DFT results

CdAg2GeS4 (I-42m, tetragonal), neutral missing S atom (v_S), 32-atom host supercell; r2SCAN; average outward displacement of the defect's nearest neighbors: -0.332 Å; maximum change in position of a host atom: 0.805 Å
ZnSe (R3m), (11-20) surface, 6.0 Å film; HISS; calculated E_gap: 3.51 eV; vs lab value: bulk ZnSe (F-43m): band gap = 2.58 eV (298 K)
Ti3Te2 (I4/mmm, tetragonal), neutral missing Te atom (v_Te), supercell of 45 atoms, under titanium-rich conditions; optB86b-vdW (remark: doubtful: it includes the strain energy of another functional's geometry); formation energy E_f: 1.16 eV
LaSm3N4 (Pm-3m); MACE-MPA-0 (machine-learned potential); bulk modulus B: 142 GPa